DFT results

NH$_{2}$NH adsorbed on a (111) rhodium surface already carrying 1.3 acetylacetonate groups per square nanometer (1.57 nm² cell, acac: acetylacetonate) was studied in RPBE//rev-vdW-DF2 (remark: the same calculation in rev-vdW-DF2 missed its lab check on clean surfaces), where its formation energy relative to NH$_{3}$(g) and H$_{2}$(g) equals 1.46 eV. Within harmonic transition-state theory on optB88-vdW//rev-vdW-DF2, the bond-breaking step that turns adsorbed AlFI$_{2}$ into adsorbed AlFI plus iodine adatom on Al/Co-terminated CoAl(110) (remark: the same calculation in rev-vdW-DF2 missed its lab check on barriers) is found to have a log₁₀ of the surface reaction probability per collision from the gas phase at 300 °C of 0.0. Within HSE06 on r2SCAN+rVV10 geometries, a 5-layer stack of MoS2 in AbA CaC BcB CbC BcB stacking (site order: bottom to top, uppercase = anion) (remark: not checked against measurements) is found to have a site-averaged electrostatic potential difference φ_2 − φ_1 (layers indexed bottom to top) of 57.3 mV, a site-averaged electrostatic potential difference φ_3 − φ_2 (layers indexed bottom to top) of 51.0 mV, a site-averaged electrostatic potential difference φ_4 − φ_3 (layers indexed bottom to top) of -0.5 mV and a site-averaged electrostatic potential difference φ_5 − φ_4 (layers indexed bottom to top) of -6.4 mV. Within rev-vdW-DF2//r2SCAN+rVV10, the removal of one surface atom as WF5(g) on F adsorbed on clean W(110), coverage 28.3 nm⁻² (0.85 nm^2 surface supercell) (remark: not checked against measurements; a rebuilt layer, which a real surface needn't reach; an upper bound) is found to have an energy required for removal at the least strongly held site found, any ligands being taken from the surface of 1.89 eV. a vacuum-separated ZrO$_{2}$ (100) slab containing 8 cation planes and constructed from the tetragonal structure (space group P42/nmc) (HF adsorbed on both surfaces at 3 per 37 Å² each, indexed to lattice parameters 3.6, 3.6 and 5.2 Å) was studied in r2SCAN+rVV10 (remark: not checked against measurements; it may have no barrier to the lower form; sensitive to the arrangement of H; only metastable), where its magnitude of the vacuum-level step across the film equals 0.33 eV. the 180° DW on (010) in o-Hf$_{0.375}$Zr$_{0.625}$O$_{2}$ (Pca21) (tetragonal pattern uninterrupted at the wall, in-register polar layers, 216-site random-alloy model, one configuration only) was studied in r2SCAN+rVV10 (remark: not checked against measurements), where its domain wall energy density equals 365 mJ/m² and its mean barrier for the wall to move one step, held flat (with oxygen staying in its cation tetrahedron) equals 32 mJ/m². Within r2SCAN with semicore states, an In atom (bonded to 6 O at 2.10 to 2.28 Å) in reduced-density amorphous InGaZnO$_{4}$ (ρ = 5.53 g cm⁻³) (pristine structure from quench run 3) (remark: such values missed their lab check, which had only other elements; a learned potential made the glass) is found to have a C_Q(¹¹⁵In) of 78 MHz. Within scalar-relativistic r2SCAN, a neutral Cu atom interacting with a neutral Cs atom in vacuum (lowest state identified, spin-unrestricted SCF) is found to have an expectation value of the total spin-squared operator S² at r = 0.3 Å of 0.00, an expectation value of the total spin-squared operator S² at r = 0.35 Å of 0.00, an expectation value of the total spin-squared operator S² at r = 0.45 Å of 6.01, an expectation value of the total spin-squared operator S² at r = 0.5 Å of 6.00, an expectation value of the total spin-squared operator S² at r = 0.6 Å of 1.01 and an expectation value of the total spin-squared operator S² at r = 0.7 Å of 2.00. Within RPBE//rev-vdW-DF2, adsorbed CH$_{2}$CHC on N/Ti-terminated TiN(100) (remark: the same calculation in rev-vdW-DF2 missed its lab check) is found to have a formation energy relative to CH$_{4}$(g) and H$_{2}$(g) of 5.47 eV. The band of the antisymmetric Si-O stretch of O bonded to two Si (one mode per cell) at the reacting site after the step O-H* + SiH2I2 → O-SiH2I* + HI on amorphous SiO2 with 4.1 OH per nm² (1.5 nm² cell) was studied in DFT (PBEsol) (remark: not checked against measurements; one small patch, and a learned potential made the glass; the product may have lower forms), where its out-of-plane IR intensity per cell equals 160 km/mol. perovskite (CaTiO$_{3}$)_8 containing 5 substitutional Zr at Ti positions (one special quasirandom structure, stress-free, space group P1, pseudo-cubic axes ordered a ≤ b ≤ c) was studied in DFT (PBEsol) (remark: not checked against measurements; includes local shifts around the defects), where its average Ti polar off-centering along a equals 0.000 Å, its avg. Ti polar shift ∥ b equals 0.083 Å and its average polar displacement of Ti along c equals 0.080 Å. Within r2SCAN+rVV10//rev-vdW-DF2, the reaction SiH2I2* → SiH2I* + I* on Si-terminated PtSi(011) (axes b < a < c) precovered with 6.3 Cl per nm² (cell cross-section 1.58 nm^2) (remark: not checked against measurements; the surface itself rearranges) is found to have a reaction energy for separately adsorbed reactants and products of 0.35 eV. Within ωB97M-V/SMD//B3LYP-D4, the third transition state in the aqueous cleavage of the Si-N bond of Si(NH2)2(OH)-NHSiH3 (a cluster model of silicon nitride) by HF with acetic acid (3 further explicit waters, etchant at 1 mol/L, its parts already together, associative path; at this point: Si-O forms) is found to have a Wiberg bond index of the Si–N bond to the leaving group of 0.71, an IAO-derived charge of the silicon center of 1.82 e, a leaving-nitrogen IAO charge of -1.20 e and a Wiberg bond index (WBI) for the incipient Si–O bond of 0.18. gaseous TaBr2 (name: tantalum dibromide) was studied in binary-encounter-Bethe (BEB) theory on Hartree-Fock orbitals with an ωB97M-V threshold (remark: not checked against measurements; Hartree-Fock's electronic state may differ from DFT's; a ground state's spin is unsure), where its peak total electron-impact ionisation cross-section equals 13.7 Å² and its electron energy at the ionization cross section maximum equals 60 eV. HI on Si-terminated TiSi(210) (b < c < a setting) was studied in detailed balance with unit sticking on RPBE//rev-vdW-DF2 (remark: the same calculation in rev-vdW-DF2 missed its lab check on binding energies), where its log10(k$_{d}$/s⁻¹) for desorption at 200 °C equals 13.4, its log10(k$_{d}$/s⁻¹) for desorption at 300 °C equals 13.6 and its log10(k$_{d}$/s⁻¹) for desorption at 400 °C equals 13.7. gaseous MoO2(Me-amd) (name: (N,N'-dimethylacetamidinato)dioxomolybdenum) was studied in r2SCAN-D4//ωB97X-D3(BJ) (remark: not checked against measurements), where its ionisation energy (vertical) equals 7.44 eV, its adiabatic ionization energy equals 7.12 eV, its VEA equals 0.54 eV, its EA_adiab equals 0.97 eV and its anion vertical detachment energy equals 1.18 eV.